With rev-vdW-DF2, we obtain for CH3O adsorbed on Rh(111) precovered with 1.9 (MeCp) per nm² (1.57 nm² cell) (remark: this method missed its lab check on clean surfaces; the clean surface's cell may differ in width) an adsorption energy difference from the bare surface (positive if weaker) of 0.16 eV.

With RPBE//rev-vdW-DF2, we obtain for SiH3N(CH3)2 adsorbed on Si-terminated tetragonal MoSi2(112) precovered with 4.0 PF3 per nm² (1.24 nm² cell) (remark: the same calculation in rev-vdW-DF2 missed its lab check on clean surfaces; the surface itself rearranges; the layer rearranges into a lower form than its reference; an adsorbed state may be short-lived; the layer has a lower arrangement that the search missed; the search may have missed a lower arrangement of the layer; it binds differently on the clean surface) an adsorption energy difference from the bare surface (positive if weaker) of 0.53 eV.

Calculations on Co(CO)₂(ads) on (Al,Co)-terminated CoAl(110) with AlCl(ads) already present at 5.5 nm⁻² (0.91 nm² surface supercell) with RPBE//rev-vdW-DF2 (remark: the same calculation in rev-vdW-DF2 missed its lab check on clean surfaces; the layer rearranges into a higher form than its reference, and a lower one may exist; a ligand is bound by another atom than usual) yield an adsorption energy difference from the bare surface (positive if weaker) of -0.22 eV.

With r2SCAN+rVV10//rev-vdW-DF2, we obtain for HCOOH adsorbed on Ir(111) precovered with 3.1 acac per nm² (1.61 nm² cell, acac: acetylacetonate) (remark: the same calculation in rev-vdW-DF2 missed its lab check on clean surfaces; the layer rearranges into a lower form than its reference; the layer has a lower arrangement that the search missed; the search may have missed a lower arrangement of the layer; the clean surface's cell may differ in width; it binds differently on the clean surface) an adsorption energy difference from the bare surface (positive if weaker) of 0.22 eV.

Calculations on Si₃H₈ on IrSi(011) (axes b < a < c), Si termination, precovered with 8.9 Cl per nm² (1.57 nm² surface supercell) with RPBE//rev-vdW-DF2 (remark: the same calculation in rev-vdW-DF2 missed its lab check on clean surfaces; an adsorbed state may be short-lived; it may split as it lands; it binds differently on the clean surface) yield an adsorption energy difference from the bare surface (positive if weaker) of -0.17 eV.

Calculations on Ti(N(CH3)2)2Cl2 adsorbed on Al-terminated Al3Ti(110) precovered with 7.1 CH3 per nm² (1.4 nm² surface supercell) with r2SCAN+rVV10//rev-vdW-DF2 (remark: the same calculation in rev-vdW-DF2 missed its lab check on clean surfaces; an adsorbed state may be short-lived; the layer has a lower arrangement that the search missed; the layer is metastable; it binds differently on the clean surface) yield an adsorption energy difference from the bare surface (positive if weaker) of 1.80 eV.

With optB88-vdW//rev-vdW-DF2, we obtain for Co(acac)2 adsorbed on Si-terminated CoSi2(111) precovered with 5.4 Cl per nm² (1.49 nm² cell, acac: acetylacetonate) (remark: the same calculation in rev-vdW-DF2 missed its lab check on clean surfaces; it binds differently on the clean surface) an adsorption energy difference from the bare surface (positive if weaker) of -0.88 eV.

Calculations on CHOH adsorbed on Mo(321) precovered with 1.8 acac per nm² (1.67 nm² cell, acac: acetylacetonate) with rev-vdW-DF2 (remark: this method missed its lab check on clean surfaces; the layer has a lower arrangement that the search missed; the clean surface's cell may differ in width) yield an adsorption energy difference from the bare surface (positive if weaker) of 0.08 eV.

Calculations on SiH₂I₂ on NbSi₂(10-12) with Si termination and an F precoverage of 16.3 per nm² (1.53 nm² surface supercell) with optB88-vdW//rev-vdW-DF2 (remark: the same calculation in rev-vdW-DF2 missed its lab check on clean surfaces; the surface itself rearranges; it may split as it lands; an adsorbate has partly split; an adsorbed state may be short-lived; the layer has a lower arrangement that the search missed; may include a further rebuilding of the surface; it binds differently on the clean surface) yield an adsorption energy difference from the bare surface (positive if weaker) of 0.93 eV.

Calculations on CHOH adsorbed on Ru(0001) precovered with 1.3 (Cp) per nm² (1.59 nm² cell) with RPBE//rev-vdW-DF2 (remark: the same calculation in rev-vdW-DF2 missed its lab check on clean surfaces; an adsorbed state may be short-lived; the clean surface's cell may differ in width) yield an adsorption energy difference from the bare surface (positive if weaker) of 0.09 eV.

Calculations on SiH3SiH2 adsorbed on Co/Si-terminated CoSi(100) precovered with 3.2 Me-amd per nm² (1.56 nm² cell, Me-amd: N,N'-dimethylacetamidinate) with rev-vdW-DF2 (remark: this method missed its lab check on clean surfaces; the layer has a lower arrangement that the search missed; the clean surface's cell may differ in width) yield an adsorption energy difference from the bare surface (positive if weaker) of 1.90 eV.

Calculations on RhCl₃ on Si-terminated MnP-type RhSi(011) (cell axes b < a < c) pre-covered with 7.6 Cl/nm² (1.58 nm² surface supercell) with r2SCAN+rVV10//rev-vdW-DF2 (remark: the same calculation in rev-vdW-DF2 missed its lab check on clean surfaces; the layer rearranges into a higher form than its reference, and a lower one may exist; an adsorbed state may be short-lived; it may split as it lands) yield an adsorption energy difference from the bare surface (positive if weaker) of 2.22 eV.

Calculations on SiH3CH3 adsorbed on Ni-terminated δ-Ni2Si(100) (axes b < a < c) precovered with 2.9 CH2CHCH2 per nm² (1.05 nm² cell) with r2SCAN+rVV10//rev-vdW-DF2 (remark: the same calculation in rev-vdW-DF2 missed its lab check on clean surfaces; the layer rearranges into a higher form than its reference, and a lower one may exist; it may split as it lands) yield an adsorption energy difference from the bare surface (positive if weaker) of 0.59 eV.

With r2SCAN+rVV10//rev-vdW-DF2, we obtain for SiHCl₂ on NiSi(111), Ni/Si-terminated, precovered with EtCp at 1.9 nm⁻² (1.54 nm² surface supercell) (remark: the same calculation in rev-vdW-DF2 missed its lab check on clean surfaces; the clean surface's cell may differ in width) an adsorption energy difference from the bare surface (positive if weaker) of -0.10 eV.

With r2SCAN+rVV10//rev-vdW-DF2, we obtain for AlH3(N(CH3)3) adsorbed on Al/Ir-terminated IrAl(110) precovered with 3.9 Al per nm² (1.02 nm² cell) (remark: the same calculation in rev-vdW-DF2 missed its lab check on clean surfaces; the surface itself rearranges; it may split as it lands) an adsorption energy difference from the bare surface (positive if weaker) of 1.92 eV.

Calculations on TiI₄ on Si-terminated C54 TiSi₂(111) with preadsorbed N(CH₃)₂ (3.7 nm⁻²) (1.36 nm² surface supercell) with optB88-vdW//rev-vdW-DF2 (remark: the same calculation in rev-vdW-DF2 missed its lab check on clean surfaces; an adsorbed state may be short-lived; it binds differently on the clean surface) yield an adsorption energy difference from the bare surface (positive if weaker) of 0.42 eV.

Calculations on CH3 adsorbed on Al-terminated θ-CuAl2(001) precovered with 2.2 Me-amd per nm² (1.83 nm² cell, Me-amd: N,N'-dimethylacetamidinate) with r2SCAN+rVV10//rev-vdW-DF2 (remark: the same calculation in rev-vdW-DF2 missed its lab check on clean surfaces; the layer has a lower arrangement that the search missed; the clean surface's cell may differ in width) yield an adsorption energy difference from the bare surface (positive if weaker) of -0.08 eV.

With optB88-vdW//rev-vdW-DF2, we obtain for N(CH₃)₂-precovered (3.9 nm⁻²), Si-terminated TaSi₂(10-12) with adsorbed TaBr₅ (1.53 nm² surface supercell) (remark: the same calculation in rev-vdW-DF2 missed its lab check on clean surfaces; it may split as it lands; an adsorbed state may be short-lived; it binds differently on the clean surface) an adsorption energy difference from the bare surface (positive if weaker) of 1.05 eV.

Calculations on Al(CH3)3 adsorbed on Al-terminated Al3Ta(110) precovered with 7.2 Br per nm² (1.4 nm² cell) with rev-vdW-DF2 (remark: this method missed its lab check on clean surfaces; the surface itself rearranges; the layer rearranges into a lower form than its reference; an adsorbed state may be short-lived; the layer has a lower arrangement that the search missed; may include a further rebuilding of the surface; it binds differently on the clean surface) yield an adsorption energy difference from the bare surface (positive if weaker) of 0.60 eV.

With optB88-vdW//rev-vdW-DF2, we obtain for SiHCl₃ adsorbed on Si-terminated Mo₃Si(110) with 8.9 × 10¹⁴ atoms/cm² of predeposited Si (1.35 nm² surface supercell) (remark: the same calculation in rev-vdW-DF2 missed its lab check on clean surfaces; it binds differently on the clean surface) an adsorption energy difference from the bare surface (positive if weaker) of -0.04 eV.

Calculations on adsorbed Ti(CH₃)Cl₃ on the Al-terminated γ-phase TiAl(110) slab with a preadsorbed Cl coverage of 8.8 nm⁻² (1.37 nm² surface supercell) with optB88-vdW//rev-vdW-DF2 (remark: the same calculation in rev-vdW-DF2 missed its lab check on clean surfaces; the surface itself rearranges; the layer rearranges into a lower form than its reference; an adsorbed state may be short-lived; the search may have missed a lower arrangement of the layer; may include a further rebuilding of the surface; the layer is metastable; it binds differently on the clean surface) yield an adsorption energy difference from the bare surface (positive if weaker) of 1.79 eV.